Calculated properties

We ran harmonic transition-state theory on optB88-vdW//rev-vdW-DF2 on the reaction Rh(EtCp)(chd)* → Rh(cyclo[CH2CHCHCHCHCH])(EtCp)* + H* on Rh(211) precovered with 7.3 CO per nm² (1.78 nm² cell, chd: 1,3-cyclohexadiene) (remark: the same calculation in rev-vdW-DF2 missed its lab check on clean surfaces' barriers; the barrier may be far too high, as the path may not begin at the reactant's lowest pose; the barrier may be too low, as DFT didn't follow the whole path; may be too fast, as any rise to the separated fragments isn't counted) and found that its log10 of the forward rate constant in s⁻¹ (200 °C) is -5.0, its log10 of the forward rate constant in s⁻¹ (300 °C) is -1.8, its log10 of the forward rate constant in s⁻¹ (400 °C) is 0.4 and its log10 of the reaction probability per collision from the gas (300 °C, if the layer doesn't block it) is 0.0.

We ran HSE06 on r2SCAN geometries on an O atom (bonded to 3 In; 3.46 Å from the defect) at an O vacancy (charge 0; the missing O was bonded to 3 In and 1 Zn; nearest metals In at 1.8 Å, In at 2.0 Å, Zn at 2.5 Å, In at 2.7 Å and In at 3.5 Å) in a-In-Zn-O (cation ratio In:Zn = 1:3) (remark: such values missed their lab check; a learned potential made the glass; it may ionize in a larger cell) and found that its quadrupole coupling C_Q of ¹⁷O is 4.94 MHz.

We ran RPBE on r2SCAN+rVV10 geometries on a shorted metal-ferroelectric-metal structure of Pca2_1 ZrO2(001) with Ti-terminated TiN(111) as top and bottom electrodes (8 cation planes thick, rock-salt TiN strained to fit the film, abrupt single-domain model, polarization counted from cubic fluorite, with 1/2 O added and 1/2 H added for each outermost cation at its top interface, at the bottom electrode) (remark: the same calculation in r2SCAN+rVV10 missed its lab check; a band edge is near the Fermi level in r2SCAN+rVV10, so carriers may spill into the film; electrons in the film probably pin an interface's barrier; includes any change in the interface's bonding) and found that its change in the electron barrier on polarization switching (pointing away from the electrode minus toward it) is 0.56 eV.

We ran DFT (PBEsol) on Ru diffusion along the coincidence interface of Rh(111) with N-terminated TiN(111) (matched at 16:13 surface cells, rotated by 13.9°, TiN strained by -0.4% and -0.4%) (remark: the same calculation in r2SCAN missed its lab check; an idealized interface; not relaxed in its magnetic state) and found that its segregation energy from its most stable site in bulk Rh (negative if bound) is -0.11 eV.

We ran DFT (r2SCAN) on Pb_Zn in zincite (zinc monoxide) (most stable configuration of each charge state) (remark: not checked against measurements) and found that its transition level above valence band (+1/0) is 0.50 eV, its pressure coefficient of the transition level's height above the valence band (+1/0) is -4 meV/GPa and its pressure coefficient of the transition level's depth below the conduction band (+1/0) is 14 meV/GPa.

When a shorted capacitor of polar (Pca21) Hf0.5Zr0.5O2 (001) on Ti-ended TiN(111) and under Nb-ended NbN(111) (8 cation planes thick, ordered alloy, rock-salt TiN and rock-salt NbN strained to fit the film, abrupt single-domain model, polarization counted from cubic fluorite, at the bottom electrode) is calculated with TASK on r2SCAN+rVV10 geometries (remark: the same calculation in r2SCAN+rVV10 missed its lab check; an electrode reconstructed; electrons in the film probably pin an interface's barrier; includes any change in the interface's bonding), the change in the electron barrier on polarization switching (pointing away from the electrode minus toward it) is 0.56 eV.

When an ordered monolayer of the amine C8H19N (R-NH2 → RNH2*, R = octyl) on bare CoSi2(111), ending in a Si-Co-Si trilayer (5.47 molecules/nm², 2 per cell) is calculated with rev-vdW-DF2 (remark: not checked against measurements), the work function of the uncoated surface is 5.31 eV.

When the aqueous [InBr2(H2O)4]⁺ ion (S = 0 state in an octahedral environment) is calculated with B3LYP-D4/C-PCM with no outer waters, the bond length from In to Br is 2.577 Å, the shortest bond length from In to water is 2.276 Å and the longest bond length from In to water is 2.288 Å.

When gaseous AuMe(C2H4) (name: (ethylene)(methyl)gold) is calculated with binary-encounter-Bethe (BEB) theory on G0W0 levels//ωB97X-D3(BJ) (remark: not checked against measurements), the electron-impact ionization rate coefficient (Maxwellian electrons, kT = 2 eV) is 5.9e-16 m³/s, the electron-impact ionization rate coefficient (Maxwellian electrons, kT = 3 eV) is 4.3e-15 m³/s, the electron-impact ionization rate coefficient (Maxwellian electrons, kT = 5 eV) is 2.5e-14 m³/s and the electron-impact ionization rate coefficient (Maxwellian electrons, kT = 10 eV) is 1.2e-13 m³/s.

We ran CCSD(T)//ωB97X-D3(BJ) on the gas-phase dissociation SiPhCl2 → SiCl2 + Ph (remark: not checked against measurements) and found that its bond dissociation energy at 0 K is 2.48 eV.

When INT3 of Si-N bond cleavage in the Si₃N₄ cluster model Si(NHSiH3)3-NH2 by NH3 in aqueous solution (3 further explicit waters, etchant at 1 mol/L, associative path; at this point: adduct) is calculated with B3LYP-D4/C-PCM, the Si-N distance (bond to the leaving group) is 2.042 Å, the Si-O distance (new bond) is 1.811 Å and the angle between the new bond and the bond to the leaving group is 82 degrees.

We ran r2SCAN+rVV10//rev-vdW-DF2 on solid Fe(C5H4Br)2 (C5H4Br has SMILES Brc1ccc[cH-]1) (crystal of discrete molecules, P21, 2 f.u. per primitive cell) (remark: the same calculation in rev-vdW-DF2 missed its lab check on differences between like compounds) and found that its static sublimation energy (no vibrations) is 103.0 kJ/mol and its sublimation enthalpy at 298 K is 98.5 kJ/mol.

When a neutral Re atom interacting with a neutral Os atom in vacuum (CM-frame energies, classical scattering off the repulsive wall of the lowest electronic state found) is calculated with scalar-relativistic CCSD(T) (remark: not checked against measurements; less sure, as one determinant describes the pair poorly), the momentum-transfer cross section (at 100 eV) is 5.12 Å².

When the (Y_Hf–Zr_Hf) defect complex in hafnium(IV) oxide (HfO2) (Pca21) (charge 0, spin 1/2, about C1 symmetry, nucleus: Zr with 7 O at 2.04 to 2.25 Å, part of the defect, 4.38 Å from the atom with the most spin) is calculated with r2SCAN on HSE06 geometries (remark: the electron may be partly the host's own; the isotropic part lacks core polarization; in a test radical the isotropic part was over 25% off the all-electron value), the axial ⁹¹Zr hyperfine coupling b (A∥ = a + 2b) is -0.18 MHz.

We ran PBEsol on HSE06 geometries on an O vacancy with added 2 Cl (charge 0; 0.4 Å into the amorphous InGaZnO4 from the interface; nearest its centre are Cl at 0.9 Å, Cl at 2.4 Å and Al at 2.5 Å) in a stack of a-Al2O3 on a-InGaZnO4 (remark: atoms' shifts narrowly missed their lab check; one small model of the interface; includes a wider rearrangement of the stack) and found that its initial-state O 1s binding-energy shift caused by the defect (one atom 3.9 Å from the defect's centre) is -0.24 eV, its initial-state In 3d binding-energy shift caused by the defect (one atom 3.9 Å from the defect's centre, the lower in value of 2 sorts there) is 0.00 eV, its initial-state In 3d binding-energy shift caused by the defect (one atom 3.9 Å from the defect's centre, the higher in value of 2 sorts there) is 0.75 eV, its initial-state Ga 2p binding-energy shift caused by the defect (one atom 4.0 Å from the defect's centre) is 0.06 eV, its initial-state O 1s binding-energy shift caused by the defect (one atom 4.7 Å from the defect's centre) is -0.09 eV and its initial-state Ga 2p binding-energy shift caused by the defect (one atom 4.9 Å from the defect's centre) is 0.03 eV.

We ran hybrid DFT (HSE06) on a Si vacancy with added 2 H near the interface of pseudomorphic Si0.75Ge0.25 on Si(001) (3.4 Å into the Si0.75Ge0.25 from interface 1) (remark: one site in one model; shallow levels aren't counted) and found that its stable charge with the Fermi level at the VBM of Si0.75Ge0.25 is 0.00 e and its stable charge with the Fermi level at the CBM of Si0.75Ge0.25 is -1 e.

When MoO2Cl2 adsorbed on Cl-precovered Mo(321) with 7.2 Cl atoms per nm² (supercell area of 1.11 nm²) is calculated with r2SCAN+rVV10//rev-vdW-DF2 (remark: the same calculation in rev-vdW-DF2 missed its lab check on clean surfaces; the layer rearranges into a higher form than its reference, and a lower one may exist), the adsorption energy (negative if bound) is -3.92 eV.

When the solution-phase reaction H2O2 + Si(OSiH3)4 → Si(OOH)(OSiH3)3 + SiH3(OH) (solvent: water) (1 M undissociated species in pure water, implicit solvent only) is calculated with PBE0-D3(BJ)/SMD//B3LYP-D4 (remark: checked against only a few measurements), the Gibbs energy of reaction at 25 °C is 35.9 kJ/mol.

When an In atom (with a share of the trapped electrons; neighbours O at 2.12, 2.13 and 2.14 Å; nearest metal In at 2.88 Å; 1.76 Å from the defect) at an O vacancy (charge 0; the missing O was bonded to 3 In; nearest metals In at 1.8 Å, In at 2.0 Å, In at 2.6 Å, In at 3.5 Å and In at 3.8 Å) in am-In2O3 is calculated with HSE06 on r2SCAN geometries (remark: such values missed their lab check, which had only other elements; a learned potential made the glass; the structure isn't a minimum in HSE06), the quadrupole coupling C_Q of ¹¹⁵In is -228 MHz and the field-gradient asymmetry η is 0.41.

When a vacancy of Ge next to a vacancy of Ge in zinc-blende SiGe (F-43m) (an ordered alloy, net spin 0 μB at charge 0 and 1 μB at charge -1) is calculated with DD-r2SCAN (remark: the same atoms are lower as another defect; the spin is unsure; may be a broken-symmetry spin state; from an extrapolated curve; such barriers missed their lab check, and real ones can be far lower), the classical capture barrier from the configuration-coordinate curves (hole capture at charge -1) is 0.20 eV.

We ran DD-PBE0 on HSE06 geometries on Re on Sn's site in rutile SnO2 (P42/mnm) (charge +2, spin 1/2, about D2h symmetry, nucleus: Re with 6 O at 1.89 to 1.94 Å, part of the defect and with the most spin) (remark: transition-metal guests' couplings missed their lab check; the orbital term is left out, and may be large) and found that its axial ¹⁸⁷Re hyperfine coupling b (A∥ = a + 2b) is -240 MHz.

We ran r2SCAN with semicore states on an O atom (bonded to 3 Ga at 1.82 to 2.01 Å) in amorphous In-Ga-Zn oxide (In:Ga:Zn = 1:4:1) (defect-free, quenched sample 6) (remark: such values missed their lab check; a learned potential made the glass) and found that its quadrupole coupling C_Q of ¹⁷O is 3.77 MHz.

We ran DFT (r2SCAN) on H_i in the interfacial region of HfSiO4 on Si(001) (0.2 Å into the amorphous HfSiO4 from interface 2, the lower (001) face of Si against HfSiO4, bonded to 1 O at charge +1, bonded to 1 Si at charge -1, Fermi level at the VBM of Si, against H2 molecules) (remark: one site in one model; its depth differs with its charge; not checked against measurements) and found that its formation energy (charge +1) is 0.33 eV.

When BAs (F-43m) with C on 1.56% of the B sites (5.7×10²⁰ cm⁻³) (periodic array of neutral dopants, at the undoped r2SCAN lattice, no spin-orbit coupling) is calculated with DFT (r2SCAN) (remark: not checked against measurements; its carriers are neither clearly free nor bound), the shift of the valence band edge on doping (aligned at the host's cores) is -0.033 eV, the spectral weight kept by the valence band edge is 99 %, the share of the valence band edge on C is 0.7 %, the shift of the conduction band edge on doping (aligned at the host's cores) is -0.077 eV, the spectral weight kept by the conduction band edge is 92 % and the share of the conduction band edge on C is 5.0 %.

We ran rev-vdW-DF2 on the band of the Si-O stretch of OH bonded to Si (mixed with the bend of OH bonded to Si; motion of the slab's own bonds; the higher in wavenumber of 2 such; one mode per cell) at the reacting site before the step O-H* + SiMe3(OEt) → O-SiMe2(OEt)* + CH4 on amorphous SiO2 with 4.1 OH per nm² (1.5 nm² cell) (remark: such values missed their lab check in r2SCAN+rVV10; one small patch, and a learned potential made the glass) and found that its harmonic wavenumber is 1039 cm-1.

We ran DFT (r2SCAN) on (111) cleavage of PtCu3 (Pm-3m) (L12, cleavage-plane spacing 2.13 Å, symmetric Cu/Pt mixed termination) (remark: not checked against measurements) and found that its relaxed work of separation (both faces together, in the 1×1 cell) is 3.21 J/m², its rigid work of separation (both faces together, unrelaxed) is 3.23 J/m², its peak traction (in rigid separation) is 23.8 GPa, its opening at the peak traction is 0.45 Å and its rigid work of separation per broken bond is 0.39 eV.

When an O atom (bonded to 4 Zn; 2.98 Å from the defect) at an O vacancy with one H 2.4 Å away (charge -1; as H on metal; the missing O was bonded to 1 Ga and 3 Zn; the metals nearest to the vacant site are Zn at 1.6 Å, Ga at 1.8 Å, Zn at 2.0 Å, Zn at 2.5 Å and Zn at 3.5 Å) in a-Ga-Zn-O (cation ratio Ga:Zn = 1:2) is calculated with DFT (r2SCAN) (remark: not checked against measurements; a learned potential made the glass; metals trap two of the electrons, and in HSE06 such forms are almost never as stable as charge +1; without the cell's charged background, about 0.2 eV higher per unit of positive charge; with the core hole its sign may differ), the initial-state O 1s binding-energy shift (relative to its element's mean in the defect-free film) is -0.15 eV and the initial-state O 1s binding-energy shift (relative to the same atom without the defect) is -0.09 eV.

When N_O near the Al2O3/Al0.25Ga0.75N(0001) interface (0.7 Å into amorphous Al2O3 from interface 1, Ga face (0001) of Al0.25Ga0.75N against Al2O3, site bonded to 2 Al + 1 Ga) is calculated with hybrid DFT (HSE06) (remark: one site in one model), the net spin moment (charge state -1) is 0.00 μB, the length of the N atom's shortest bond, to Al (charge state -1) is 1.782 Å and the intrinsic atomic orbital (IAO) charge of the N atom (charge state -1) is -1.08 e.

When an antipolar o-Hf0.5Zr0.5O2 (010) film (Pbca, freestanding, 6 cation layers thick) (hkl for a 10.0 × 5.2 × 5.1 Å cell, Hf/Zr planes alternating, 2 × (O → NH) per face per 51 Å²) is calculated with r2SCAN+rVV10 (remark: the same calculation in HSE06 missed its lab check; sensitive to the arrangement of H; the k-mesh can miss a band edge), the ionisation energy (from the bulk band edge, face with the higher vacuum level) is 7.89 eV and the ionisation energy (from the bulk band edge, face with the lower vacuum level) is 7.73 eV.

We ran PBEsol on HSE06 geometries on the (Hf_Al–H_i) defect complex in α-aluminum(III) oxide (R-3c) (charge +1, spin 1/2, about C1 symmetry, nucleus: Al with 6 O at 1.84 to 2.01 Å, 3.49 Å from the atom with the most spin) (remark: this charge is never the stable one) and found that its quadrupole coupling eQVzz/h of ²⁷Al is 2.80 MHz and its net spin on the atom (in its Voronoi cell) is 0.004 electrons.

When B3-type ZnO:In with cation-site occupancies of 8.33% In and 4.17% compensating vacancies (stress-free, Zn42In4O48 SQS supercell, one configuration) is calculated with HSE06 on r2SCAN+rVV10 geometries (remark: not checked against measurements), the highest filled level relative to the wurtzite phase's (aligned at the anions) is -0.01 eV and the lowest empty level relative to the wurtzite phase's (aligned at the anions) is -0.14 eV.

We ran DFT (r2SCAN) on a Ga atom (bonded to 4 O; 2.88 Å from the defect) at interstitial H (charge +1; as a hydroxyl; nearest metals Ga at 2.4 Å, In at 2.5 Å, In at 2.5 Å, Zn at 2.7 Å and Ga at 2.9 Å) in amorphous In-Ga-Zn oxide (In:Ga:Zn = 1:3:2) (remark: such values missed their lab check; a learned potential made the glass) and found that its quadrupole coupling C_Q of ⁷¹Ga is -9.4 MHz and its field-gradient asymmetry η is 0.85.